DFT results

| compound | case | functional | remark | result |
|---|---|---|---|---|
| F-substituted rutile GeO2 (P42/mnm) ([F] = 2.2×10²¹ cm⁻³, 3.12% of O sites) | periodic array of neutral dopants, at the undoped r2SCAN lattice, no spin-orbit coupling | LAK on r2SCAN geometries | the same calculation in HSE06 missed its lab check | c-axis electron conductivity mass of the pristine host under equivalent rigid-band n-type doping 0.488 m_e; basal-plane (⊥ c) electron conductivity mass of the pristine host under equivalent rigid-band n-type doping 0.592 m_e |
| monoclinic zirconia | complex formed by N at the O position and Y at the Zr position, charge +3, spin 1/2, on the O site with 3 Zr at a mean 2.09 Å, about C1 symmetry, nucleus: Y with 6 O at 2.16 to 2.35 Å, part of the defect, 3.63 Å from the atom with the most spin | HSE06 | the isotropic part lacks core polarization | smallest-magnitude principal value of the ⁸⁹Y hyperfine tensor -0.09 MHz; ⁸⁹Y HFC principal value (middle in magnitude) -0.10 MHz; largest-magnitude principal value of the ⁸⁹Y hyperfine tensor -0.47 MHz |